DFT results

Compound; Space group; Case; Method; Result
PbHf2SnSe2S4; P21/c; -; a learned potential, on slabs that it relaxed and DFT didn't; "Wulff-averaged surface energy from slabs optimized by a machine learning interatomic potential without DFT relaxation 0.35 J m-2; relative area of the predominant {hkl} family on the equilibrium crystal shape (ECS), from MLIP-optimized slabs without DFT reoptimization 37 %; flatness of the Wulff polyhedron based on surface slabs relaxed only with a machine-learned force field 1.28; equilibrium morphology elongation (slabs optimised with an ML potential, not with DFT) 2.11; ECS sphericity from MLFF-relaxed slabs without DFT relaxation 0.82"
Ag2F4Zn; Pbam; -; a learned potential, on slabs that it relaxed and DFT didn't; "Wulff-averaged surface energy from slabs optimized by a machine learning interatomic potential without DFT relaxation 0.47 J m-2; relative area of the predominant {hkl} family on the equilibrium crystal shape (ECS), from MLIP-optimized slabs without DFT reoptimization 35 %; flatness of the Wulff polyhedron based on surface slabs relaxed only with a machine-learned force field 1.2; equilibrium morphology elongation (slabs optimised with an ML potential, not with DFT) 1.14; ECS sphericity from MLFF-relaxed slabs without DFT relaxation 0.92"
Sr2Au3; R-3m; -; a learned potential, on slabs that it relaxed and DFT didn't; "Wulff-averaged surface energy from slabs optimized by a machine learning interatomic potential without DFT relaxation 0.56 J m-2; relative area of the predominant {hkl} family on the equilibrium crystal shape (ECS), from MLIP-optimized slabs without DFT reoptimization 46 %; flatness of the Wulff polyhedron based on surface slabs relaxed only with a machine-learned force field 2.61; equilibrium morphology elongation (slabs optimised with an ML potential, not with DFT) 1; ECS sphericity from MLFF-relaxed slabs without DFT relaxation 0.82"
B2 ScPt; Pm-3m; -; a learned potential, on slabs that it relaxed and DFT didn't; "Wulff-averaged surface energy from slabs optimized by a machine learning interatomic potential without DFT relaxation 1.69 J m-2; relative area of the predominant {hkl} family on the equilibrium crystal shape (ECS), from MLIP-optimized slabs without DFT reoptimization 75 %; flatness of the Wulff polyhedron based on surface slabs relaxed only with a machine-learned force field 1; equilibrium morphology elongation (slabs optimised with an ML potential, not with DFT) 1; ECS sphericity from MLFF-relaxed slabs without DFT relaxation 0.94"
CsFeO2; P213; -; a learned potential, on slabs that it relaxed and DFT didn't; "Wulff-averaged surface energy from slabs optimized by a machine learning interatomic potential without DFT relaxation 0.85 J m-2; relative area of the predominant {hkl} family on the equilibrium crystal shape (ECS), from MLIP-optimized slabs without DFT reoptimization 46 %; flatness of the Wulff polyhedron based on surface slabs relaxed only with a machine-learned force field 1; equilibrium morphology elongation (slabs optimised with an ML potential, not with DFT) 1; ECS sphericity from MLFF-relaxed slabs without DFT relaxation 0.95"
Ir2O9Se3; P6_3/m; -; a learned potential, on slabs that it relaxed and DFT didn't; "Wulff-averaged surface energy from slabs optimized by a machine learning interatomic potential without DFT relaxation 0.60 J m-2; relative area of the predominant {hkl} family on the equilibrium crystal shape (ECS), from MLIP-optimized slabs without DFT reoptimization 62 %; flatness of the Wulff polyhedron based on surface slabs relaxed only with a machine-learned force field 1; equilibrium morphology elongation (slabs optimised with an ML potential, not with DFT) 1.62; ECS sphericity from MLFF-relaxed slabs without DFT relaxation 0.90"
MgSb6; C2/m; -; a learned potential, on slabs that it relaxed and DFT didn't; "Wulff-averaged surface energy from slabs optimized by a machine learning interatomic potential without DFT relaxation 0.35 J m-2; relative area of the predominant {hkl} family on the equilibrium crystal shape (ECS), from MLIP-optimized slabs without DFT reoptimization 24 %; flatness of the Wulff polyhedron based on surface slabs relaxed only with a machine-learned force field 1.06; equilibrium morphology elongation (slabs optimised with an ML potential, not with DFT) 1.15; ECS sphericity from MLFF-relaxed slabs without DFT relaxation 0.93"
La3O; P63/mcm; -; a learned potential, on slabs that it relaxed and DFT didn't; "Wulff-averaged surface energy from slabs optimized by a machine learning interatomic potential without DFT relaxation 0.87 J m-2; relative area of the predominant {hkl} family on the equilibrium crystal shape (ECS), from MLIP-optimized slabs without DFT reoptimization 39 %; flatness of the Wulff polyhedron based on surface slabs relaxed only with a machine-learned force field 1; equilibrium morphology elongation (slabs optimised with an ML potential, not with DFT) 1.15; ECS sphericity from MLFF-relaxed slabs without DFT relaxation 0.97"
AsCsS6; Pmn2_1; -; a learned potential, on slabs that it relaxed and DFT didn't; "Wulff-averaged surface energy from slabs optimized by a machine learning interatomic potential without DFT relaxation 0.17 J m-2; relative area of the predominant {hkl} family on the equilibrium crystal shape (ECS), from MLIP-optimized slabs without DFT reoptimization 26 %; flatness of the Wulff polyhedron based on surface slabs relaxed only with a machine-learned force field 1.05; equilibrium morphology elongation (slabs optimised with an ML potential, not with DFT) 1.18; ECS sphericity from MLFF-relaxed slabs without DFT relaxation 0.93"
Fe5Te4; I4/m; -; a learned potential, on slabs that it relaxed and DFT didn't; "Wulff-averaged surface energy from slabs optimized by a machine learning interatomic potential without DFT relaxation 0.46 J m-2; relative area of the predominant {hkl} family on the equilibrium crystal shape (ECS), from MLIP-optimized slabs without DFT reoptimization 69 %; flatness of the Wulff polyhedron based on surface slabs relaxed only with a machine-learned force field 1; equilibrium morphology elongation (slabs optimised with an ML potential, not with DFT) 2.53; ECS sphericity from MLFF-relaxed slabs without DFT relaxation 0.81"
Ta3InC2S2; R-3m; -; a learned potential, on slabs that it relaxed and DFT didn't; "Wulff-averaged surface energy from slabs optimized by a machine learning interatomic potential without DFT relaxation 1.03 J m-2; relative area of the predominant {hkl} family on the equilibrium crystal shape (ECS), from MLIP-optimized slabs without DFT reoptimization 55 %; flatness of the Wulff polyhedron based on surface slabs relaxed only with a machine-learned force field 3.03; equilibrium morphology elongation (slabs optimised with an ML potential, not with DFT) 1; ECS sphericity from MLFF-relaxed slabs without DFT relaxation 0.74"
S5SrZn4; P2_13; -; a learned potential, on slabs that it relaxed and DFT didn't; "Wulff-averaged surface energy from slabs optimized by a machine learning interatomic potential without DFT relaxation 0.65 J m-2; relative area of the predominant {hkl} family on the equilibrium crystal shape (ECS), from MLIP-optimized slabs without DFT reoptimization 39 %; flatness of the Wulff polyhedron based on surface slabs relaxed only with a machine-learned force field 1; equilibrium morphology elongation (slabs optimised with an ML potential, not with DFT) 1; ECS sphericity from MLFF-relaxed slabs without DFT relaxation 0.97"
Ga2Ge2Se16Sr6Zn3; I2_13; -; a learned potential, on slabs that it relaxed and DFT didn't; "Wulff-averaged surface energy from slabs optimized by a machine learning interatomic potential without DFT relaxation 0.61 J m-2; relative area of the predominant {hkl} family on the equilibrium crystal shape (ECS), from MLIP-optimized slabs without DFT reoptimization 42 %; flatness of the Wulff polyhedron based on surface slabs relaxed only with a machine-learned force field 1; equilibrium morphology elongation (slabs optimised with an ML potential, not with DFT) 1; ECS sphericity from MLFF-relaxed slabs without DFT relaxation 0.96"
IrLi2; P6_3/mmc; face: (0 0 1); a learned potential, on slabs that it relaxed and DFT didn't; "Wulff-averaged surface energy from slabs optimized by a machine learning interatomic potential without DFT relaxation 1.13 J m-2; relative area of the predominant {hkl} family on the equilibrium crystal shape (ECS), from MLIP-optimized slabs without DFT reoptimization 24 %; flatness of the Wulff polyhedron based on surface slabs relaxed only with a machine-learned force field 1.33; equilibrium morphology elongation (slabs optimised with an ML potential, not with DFT) 1; ECS sphericity from MLFF-relaxed slabs without DFT relaxation 0.95; area fraction of {001} facets in the Wulff shape (MLIP-relaxed slabs, no DFT relaxation) 24 %"
Bi6O13Sr4; Amm2; -; a learned potential, on slabs that it relaxed and DFT didn't; "Wulff-averaged surface energy from slabs optimized by a machine learning interatomic potential without DFT relaxation 0.59 J m-2; relative area of the predominant {hkl} family on the equilibrium crystal shape (ECS), from MLIP-optimized slabs without DFT reoptimization 38 %; flatness of the Wulff polyhedron based on surface slabs relaxed only with a machine-learned force field 1.26; equilibrium morphology elongation (slabs optimised with an ML potential, not with DFT) 1.17; ECS sphericity from MLFF-relaxed slabs without DFT relaxation 0.88"
WPt4; I4/m; -; a learned potential, on slabs that it relaxed and DFT didn't; "Wulff-averaged surface energy from slabs optimized by a machine learning interatomic potential without DFT relaxation 2.74 J m-2; relative area of the predominant {hkl} family on the equilibrium crystal shape (ECS), from MLIP-optimized slabs without DFT reoptimization 64 %; flatness of the Wulff polyhedron based on surface slabs relaxed only with a machine-learned force field 1; equilibrium morphology elongation (slabs optimised with an ML potential, not with DFT) 1.02; ECS sphericity from MLFF-relaxed slabs without DFT relaxation 0.93"